First-principles data

| Crystal | Space group | System | Theory | Remark | Result |
|---|---|---|---|---|---|
| Pb$_2$Sn$_2$CdS$_5$ | R3m | - | MACE-MPA-0 (machine-learned potential) | - | G$_{VRH}$ 18.13 GPa; E$_{VRH}$ 48.59 GPa; elastic stiffness constant C$_{11}$ 71.08 GPa; elastic stiffness constant C$_{12}$ 42.18 GPa; elastic stiffness constant C$_{13}$ 40.12 GPa; elastic stiffness constant C$_{33}$ 68.68 GPa |
| La2Si2O7 | C2/m | - | MACE-MPA-0 (machine-learned potential) | - | G$_{VRH}$ 28.58 GPa; E$_{VRH}$ 79.02 GPa; ν (Hill average) 0.383; isotropic aggregate V$_P$ 5.782 km s⁻¹; aggregate shear-wave velocity V$_S$ 2.520 km s⁻¹; θ$_D$ from elastic constants 343.9 K |
| cubic perovskite TlNiF$_3$ | - | - | PBEsol | not the ground state | G$_{VRH}$ 36.28 GPa; E$_{VRH}$ 95.84 GPa; elastic stiffness constant C$_{11}$ 143.2 GPa; elastic stiffness constant C$_{12}$ 62.21 GPa; elastic stiffness constant C$_{44}$ 33.71 GPa; largest on-site spin moment 1.720 μB |
| AlTeF | P-1 | - | optPBE-vdW | - | G$_{VRH}$ 12.15 GPa; E$_{VRH}$ 30.38 GPa; ν (Hill average) 0.250 |
| Au$_9$CuNi$_2$ | Cmmm | - | EAM (force field) | - | G$_{VRH}$ 33.33 GPa; E$_{VRH}$ 93.23 GPa; ν (Hill average) 0.399; isotropic aggregate V$_P$ 3.374 km s⁻¹; aggregate shear-wave velocity V$_S$ 1.386 km s⁻¹; θ$_D$ from elastic constants 187.0 K |
| Pr2ZnSi | P4/mmm | - | SevenNet-0 (machine-learned potential) | - | G$_{VRH}$ 16.08 GPa; E$_{VRH}$ 43.82 GPa; elastic stiffness constant C$_{11}$ 75.55 GPa; elastic stiffness constant C$_{12}$ 31.21 GPa; elastic stiffness constant C$_{13}$ 48.94 GPa; elastic stiffness constant C$_{33}$ 71.95 GPa |
| HgAs2 | Pna21 | - | PBEsol | - | G$_{VRH}$ 20.20 GPa; E$_{VRH}$ 53.24 GPa; ν (Hill average) 0.318; isotropic aggregate V$_P$ 3.255 km s⁻¹; aggregate shear-wave velocity V$_S$ 1.681 km s⁻¹ |
| Ta$_2$NbGe$_3$C$_6$ | P3m1 | - | MACE-MPA-0 (machine-learned potential) | - | G$_{VRH}$ 59.10 GPa; E$_{VRH}$ 160.5 GPa; elastic stiffness constant C$_{11}$ 289.8 GPa; elastic stiffness constant C$_{12}$ 126.9 GPa; elastic stiffness constant C$_{13}$ 143.2 GPa; elastic stiffness constant C$_{33}$ 289.2 GPa |
| CdCuZn2Se4 | I-42m | - | PET-OMat-S (machine-learned potential) | - | G$_{VRH}$ 16.26 GPa; E$_{VRH}$ 44.37 GPa; elastic stiffness constant C$_{11}$ 66.73 GPa; elastic stiffness constant C$_{12}$ 47.69 GPa; elastic stiffness constant C$_{13}$ 47.78 GPa; elastic stiffness constant C$_{33}$ 69.87 GPa |
| LaPtAl | C2/m | on the lattice of LaNiAl | MACE-MPA-0 (machine-learned potential) | - | G$_{VRH}$ 23.42 GPa; E$_{VRH}$ 65.54 GPa; ν (Hill average) 0.399; isotropic aggregate V$_P$ 3.843 km s⁻¹; aggregate shear-wave velocity V$_S$ 1.573 km s⁻¹; θ$_D$ from elastic constants 191.8 K |
| Ta3Au5 | P4/mmm | - | SevenNet-0 (machine-learned potential) | - | G$_{VRH}$ 22.20 GPa; E$_{VRH}$ 64.21 GPa; elastic stiffness constant C$_{11}$ 198.8 GPa; elastic stiffness constant C$_{12}$ 192.8 GPa; elastic stiffness constant C$_{13}$ 182.0 GPa; elastic stiffness constant C$_{33}$ 306.8 GPa |
| MgGa$_2$GeN$_4$ | Pmm2 | - | PBEsol | - | G$_{VRH}$ 89.33 GPa; E$_{VRH}$ 226.9 GPa; ν (Hill average) 0.270; isotropic aggregate V$_P$ 7.375 km s⁻¹; aggregate shear-wave velocity V$_S$ 4.138 km s⁻¹ |
| InPd$_2$SnBi | C2/m | - | MACE-MPA-0 (machine-learned potential) | - | G$_{VRH}$ 19.94 GPa; E$_{VRH}$ 54.15 GPa; ν (Hill average) 0.358; isotropic aggregate V$_P$ 3.099 km s⁻¹; aggregate shear-wave velocity V$_S$ 1.458 km s⁻¹; θ$_D$ from elastic constants 171.3 K |
| FeIr$_2$ | Fmmm | - | PET-OMat-S (machine-learned potential) | - | G$_{VRH}$ 193.2 GPa; E$_{VRH}$ 475.0 GPa; ν (Hill average) 0.229; isotropic aggregate V$_P$ 5.457 km s⁻¹; aggregate shear-wave velocity V$_S$ 3.234 km s⁻¹; θ$_D$ from elastic constants 451.3 K |
| Mg$_4$La$_4$Zn$_3$CdIn$_4$ | P-43m | - | r2SCAN | doubtful: differences from other cells or methods may come from unequal k-meshes, smearings or other settings | G$_{VRH}$ 17.84 GPa; E$_{VRH}$ 47.98 GPa; elastic stiffness constant C$_{11}$ 69.84 GPa; elastic stiffness constant C$_{12}$ 42.12 GPa; elastic stiffness constant C$_{44}$ 21.13 GPa |
| PbMnWO$_6$ | P312 | - | MACE-MPA-0 (machine-learned potential) | - | G$_{VRH}$ 38.47 GPa; E$_{VRH}$ 101.2 GPa; elastic stiffness constant C$_{11}$ 204.3 GPa; elastic stiffness constant C$_{12}$ 92.77 GPa; elastic stiffness constant C$_{13}$ 55.54 GPa; elastic stiffness constant C$_{33}$ 91.28 GPa |
| LuInSe$_2$ | R-3m | - | SevenNet-0 (machine-learned potential) | - | G$_{VRH}$ 22.12 GPa; E$_{VRH}$ 56.63 GPa; elastic stiffness constant C$_{11}$ 74.78 GPa; elastic stiffness constant C$_{12}$ 22.37 GPa; elastic stiffness constant C$_{13}$ 28.45 GPa; elastic stiffness constant C$_{33}$ 78.96 GPa |
| Cr$_5$Au$_3$ | P4/mmm | - | MACE-MPA-0 (machine-learned potential) | - | G$_{VRH}$ 46.61 GPa; E$_{VRH}$ 123.0 GPa; elastic stiffness constant C$_{11}$ 151.9 GPa; elastic stiffness constant C$_{12}$ 104.6 GPa; elastic stiffness constant C$_{13}$ 99.21 GPa; elastic stiffness constant C$_{33}$ 121.9 GPa |
| La$_3$Ag$_2$NiGa$_2$Sn | Cm | - | MACE-MPA-0 (machine-learned potential) | - | G$_{VRH}$ 26.98 GPa; E$_{VRH}$ 70.22 GPa; maximum zone-centre vibrational frequency of the computational cell 165.4 cm⁻¹; total energy with respect to the Amm2-ordered phase 0.998 meV atom⁻¹; ν (Hill average) 0.301; isotropic aggregate V$_P$ 3.567 km s⁻¹ |
| lutetium orthoniobate | P2/c | - | PBEsol | - | G$_{VRH}$ 68.50 GPa; E$_{VRH}$ 180.4 GPa; ν (Hill average) 0.317; isotropic aggregate V$_P$ 5.695 km s⁻¹; aggregate shear-wave velocity V$_S$ 2.950 km s⁻¹ |
| CdTeO4 | Pmn21 | - | MACE-MPA-0 (machine-learned potential) | - | G$_{VRH}$ 16.41 GPa; E$_{VRH}$ 43.44 GPa; ν (Hill average) 0.323; isotropic aggregate V$_P$ 3.392 km s⁻¹; aggregate shear-wave velocity V$_S$ 1.733 km s⁻¹; θ$_D$ from elastic constants 232.3 K |
| HfSn$_2$S$_6$ | P-31m | - | rev-vdW-DF2 | - | G$_{VRH}$ 19.53 GPa; E$_{VRH}$ 48.92 GPa; elastic stiffness constant C$_{11}$ 112.3 GPa; elastic stiffness constant C$_{12}$ 34.10 GPa; elastic stiffness constant C$_{13}$ 11.37 GPa |
| NaAuI$_6$ | P-1 | - | PET-OMAD-S (machine-learned potential) | - | G$_{VRH}$ 5.74 GPa; E$_{VRH}$ 14.48 GPa; ν (Hill average) 0.261; isotropic aggregate V$_P$ 1.893 km s⁻¹; aggregate shear-wave velocity V$_S$ 1.076 km s⁻¹; θ$_D$ from elastic constants 103.2 K |
| Mg6Te5Se | C2/m | - | PBEsol | - | G$_{VRH}$ 34.32 GPa; E$_{VRH}$ 84.40 GPa; ν (Hill average) 0.230; isotropic aggregate V$_P$ 4.509 km s⁻¹; aggregate shear-wave velocity V$_S$ 2.671 km s⁻¹ |
| Mg$_3$Zn$_3$Se$_5$Te | P3m1 | - | PET-OMat-S+D3(BJ) (machine-learned potential) | - | G$_{VRH}$ 18.43 GPa; E$_{VRH}$ 49.48 GPa; elastic stiffness constant C$_{11}$ 83.30 GPa; elastic stiffness constant C$_{12}$ 39.25 GPa; elastic stiffness constant C$_{13}$ 34.10 GPa; elastic stiffness constant C$_{33}$ 89.89 GPa |
| KNa$_2$Bi | Pmmn | - | PET-MAD-S 1.6 (machine-learned potential) | - | G$_{VRH}$ 8.79 GPa; E$_{VRH}$ 21.37 GPa; ν (Hill average) 0.216; isotropic aggregate V$_P$ 2.645 km s⁻¹; aggregate shear-wave velocity V$_S$ 1.592 km s⁻¹; θ$_D$ from elastic constants 159.9 K |
| Rb2Cd2PBi | P4mm | - | r2SCAN | - | G$_{VRH}$ 13.26 GPa; E$_{VRH}$ 33.51 GPa; elastic stiffness constant C$_{11}$ 52.93 GPa; elastic stiffness constant C$_{12}$ 11.81 GPa; elastic stiffness constant C$_{13}$ 13.56 GPa |
| LiSr$_2$CuO$_4$ | P4/mmm | - | PBEsol | - | G$_{VRH}$ 57.08 GPa; E$_{VRH}$ 144.3 GPa; elastic stiffness constant C$_{11}$ 240.2 GPa; elastic stiffness constant C$_{12}$ 46.55 GPa; elastic stiffness constant C$_{13}$ 41.34 GPa; elastic stiffness constant C$_{33}$ 185.2 GPa |
| KTlBr2 | R-3m | on the lattice of KTlI2 | N12 | - | G$_{VRH}$ 3.48 GPa; E$_{VRH}$ 8.45 GPa; elastic stiffness constant C$_{11}$ 10.89 GPa; elastic stiffness constant C$_{12}$ 2.30 GPa; elastic stiffness constant C$_{13}$ 1.44 GPa |
| Sr$_4$Ca$_2$SnGeSe$_8$ | C2/m | - | PET-OMat-S (machine-learned potential) | - | G$_{VRH}$ 27.91 GPa; E$_{VRH}$ 69.29 GPa; ν (Hill average) 0.241; isotropic aggregate V$_P$ 4.253 km s⁻¹; aggregate shear-wave velocity V$_S$ 2.485 km s⁻¹; θ$_D$ from elastic constants 267.7 K |
| Ta$_4$Ni$_3$ | P6/mmm | - | EAM (force field) | - | G$_{VRH}$ 39.94 GPa; E$_{VRH}$ 109.8 GPa; elastic stiffness constant C$_{11}$ 239.8 GPa; elastic stiffness constant C$_{12}$ 120.9 GPa; elastic stiffness constant C$_{13}$ 76.26 GPa; elastic stiffness constant C$_{33}$ 292.2 GPa |
| Mg6TiS8 | Fm-3m | - | SevenNet-l3i5 (machine-learned potential) | - | G$_{VRH}$ 33.42 GPa; E$_{VRH}$ 85.05 GPa; elastic stiffness constant C$_{11}$ 102.3 GPa; elastic stiffness constant C$_{12}$ 42.22 GPa; elastic stiffness constant C$_{44}$ 35.87 GPa; ν (Hill average) 0.272 |